Formula  Symmetry  Functional  Atomic volume [A^3/atom]
Cs2AgCuO2  Imm2  DFT-r2SCAN  25.8
L21 ScPd2In  -  DFT-r2SCAN  17.4